Simulation summary

| compound | symmetry | system | theory | computed band-gap energy [eV] |
|---|---|---|---|---|
| ordered Ge0.125Si0.875 | Cm, No. 8 | started as P1 | DFT (r2SCAN) | 0.75 |